Computed values

At the r2SCAN level, the point defect W(Ta)^0 (site 1 of 2) in a sheet of Ta2WMo2S10 (30-atom cell, from the pure elements) shows a defect formation energy of 0.83 eV. At the PBEsol level, IrPt8 [I4/mmm] (remark: without LO-TO splitting) shows a top optical phonon of 172 cm⁻¹. At the PBEsol level, the point defect Sb(Hg) in HgRhF6 [No. 148] (1 in 4) shows a substitution energy of -3.17 eV. At the PET-MAD-S 1.6 (machine-learned potential) level, ScAuZn [No. 189] shows an elastic constant C44 of 55.14 GPa, a highest zone-centre vibration of the computed cell of 232.5 cm⁻¹, a Poisson's ratio (Hill average) of 0.320, a longitudinal speed of sound in a polycrystal of 4.050 km/s, a transverse speed of sound in a polycrystal of 2.083 km/s and an elastic Debye temperature of 265.1 K. According to HSE06+D3, a 2D form of AlPSiS [No. 156] (1 layer) (remark: doubtful) has an electron affinity of 4.13 eV. At the PBEsol level, Hf2Ti2VN5 [No. 166] shows an elastic constant C33 of 478.4 GPa, an elastic constant C44 of 215.3 GPa and a Poisson's ratio (Hill average) of 0.252. At the MACE-MPA-0 (machine-learned potential) level, In3GaAl4Sb3As5 [No. 6] shows a bulk modulus of 54 GPa. At the AM05 level, MgWSe4 [No. 13] shows a computed band gap of 0.00 eV. According to HISS+SOC, the (010) surface of KCaBrI2 [P21/m] (9.2 Å film) has an electron affinity of 1.97 eV. According to r2SCAN, a neutral P-on-Hg antisite in Sr2HgPBi [P21/m] (30-atom cell, from the pure elements) has a defect formation energy of 0.74 eV. At the HSE06 level, the point defect Cs(i)^0 in Cs2TaOCl5 [No. 107] (36-atom cell) (remark: doubtful) shows a net spin moment of the cell of 1 μB. According to TASK, ScAl2 [P63/mmc] has a density of states within about 0.4 eV of the Fermi level of 0.485 states/eV per atom. According to r2SCAN, a (110) surface slab of Ru2CoCuAl4 (about 8 Å thick, with Ir for the outermost Al) has a density of states within about 0.2 eV of the Fermi level of 0.618 states/eV per atom, a spin polarisation near the Fermi level of -8.75 % and a largest spin moment on one atom of 1.950 μB. At the PET-OMat-S (machine-learned potential) level, the point defect Fe(Sn)^0 in Y3FeAl3Sn2 [No. 189] (27-atom cell, from the pure elements) shows a defect formation energy of 2.17 eV. At the r2SCAN level, V4TiNbGa4 [P4/m] shows a volume of 14.8 Å³ per atom. At the PBEsol level, the (100) CdHg2SeTe2 surface [No. 36] (6.7 Å film) shows an electron affinity of 4.12 eV.